Task: estimate the r2SCAN+rVV10 result for a (101̄1)-oriented surface of Al₂MgSc (#156).
Answer: surface energy 1.29 J/m2